{"formula": "clean copper (111) versus OH-terminated amorphous HfO2 (6.7 OH/nm²)", "case": "initial uptake of dichlorobis(cyclopentadienyl)hafnium with no inhibitor, precursor gas at 10 Pa", "xc": "transition-state theory on rev-vdW-DF2//r2SCAN+rVV10 (no better than guessing on published processes)", "remark": "this method missed its lab check on sticking probabilities; first steps on ideal surfaces, not a film's selectivity; one patch of a glass that a learned potential made; the limits are for a further step that takes 1 s or no time; this approach missed its lab check on selectivity; uptake on Cu(111) may be too high", "lower limit of log_10[R_uptake(Cu(111))/R_uptake(HfO2)] at 150 °C": -9.4, "lower limit of log_10[R_uptake(Cu(111))/R_uptake(HfO2)] at 250 °C": -9.4, "lower limit of log_10[R_uptake(Cu(111))/R_uptake(HfO2)] at 350 °C": -8.1, "maximum log10 ratio of uptake rates, Cu(111) over HfO2, at 150 °C (upper bound)": -2.5, "maximum log10 ratio of uptake rates, Cu(111) over HfO2, at 250 °C (upper bound)": -2.3, "maximum log10 ratio of uptake rates, Cu(111) over HfO2, at 350 °C (upper bound)": -2.1}